At the r2SCAN level, interstitial Cd in ZnIn2GeN4 (space group I-42m) (remark: with one Zn atom pushed out of its site) shows an effective volume of one added cadmium atom of 32.3 Å^3.